Calculated properties

At the GW (G₀W₀@r2SCAN) level, Ag1 Pt2 S3 (P-3m1) shows a theoretical band gap of 0.6 eV.
According to r2SCANh, Hf1 Lu2 Mg1 O6 (P21/c) has a theoretical band gap of 6.6 eV.